DFT results

According to r2SCAN+rVV10, a (101)-oriented surface of tetragonal ordered AgIn0.5Ga0.5Se2 (I-4, #82) has a surface energy of 0.47 J/m2.
According to r2SCAN+rVV10, the (01-1) surface of PbAu2F8 (P-1) has a surface energy of 0.21 J/m2.